amorphous Al2O3 with 7.2 OH per nm², Cl atom (bonded to Si; Cl-Si 2.36 Å; one of 2 alike) of intact adsorbed SiMeCl3, coverage 0.90 per nm² by r²SCAN+rVV10 (remark: one small patch, and a learned potential made the glass; the surface is metastable, as it has a lower form; at best metastable, as a reacted form is lower; a bond of the surface opens) -> z − z(top heavy atom of the adsorbate-free surface) 0.4 Å
dried a-SiO2 with strained, exposed Si atoms and 1.4 free OH groups per nm², C atom (bonded to N and 2 C; C-N 1.37 Å, C-C 1.39 to 1.40 Å) of intact adsorbed benzotriazole, surface coverage 0.69 nm⁻² by r²SCAN+rVV10 (remark: one small patch, and a learned potential made the glass; the surface is metastable, as it has a lower form) -> z − z(top heavy atom of the adsorbate-free surface) 2.0 Å
amorphous HfO2 surface at a coverage of 6.7 OH per nm², O atom (bonded to C and Si; O-C 1.41 Å, O-Si 1.68 Å) of intact adsorbed Si(OEt)4, surface coverage 0.84 nm⁻² by r²SCAN+rVV10 (remark: one small patch, and a learned potential made the glass; a bond of the surface opens) -> z − z(top heavy atom of the adsorbate-free surface) 1.2 Å
clean Co(0001), O atom (in C5O5W; bonded to C, and to Co of the surface; O-C 1.21 Å, O-surface Co 2.15 Å) of reacted W(CO)6 (split into C5O5W (on Co) and CO (on Co)), surface coverage 1.19 nm⁻² by r²SCAN+rVV10 (remark: other products may be lower) -> z − z(top heavy atom of the adsorbate-free surface) 2.1 Å
clean RuAl(110) surface, N atom (in C6H18N3Si; bonded to 2 C and Si; N-C 1.42 to 1.46 Å, N-Si 1.81 Å) of reacted SiH(NMe2)3 (split into C6H18N3Si (on Ru) and H (on Ru)), surface coverage 1.00 nm⁻² by r²SCAN+rVV10 (remark: other products may be lower) -> z − z(top heavy atom of the adsorbate-free surface) 3.1 Å
Ir(111)-(2×2)-O (θ = 1/4, fcc sites), F atom (in a molecule with no bond to the surface; bonded to Cl; F-Cl 1.69 Å) of intact adsorbed ClF3, surface coverage 0.98 nm⁻² by r²SCAN+rVV10 (remark: partly dissociated, with a bond stretched by over 18%; at best metastable, as a reacted form is lower) -> z − z(top heavy atom of the adsorbate-free surface) 3.4 Å